DFT results

[hybrid DFT (HSE06)] O vacancy with added 2 H near the interface of La-doped HfO2/SiO2 on Si(001), 0.2 Å into the amorphous HfO2 from interface 2, the first interface of SiO2 with HfO2 (remark: one site in one model; this method missed its lab check): isotropic hyperfine coupling constant A_iso of the 177Hf nucleus with the most spin density, charge state +1 = 94.5 MHz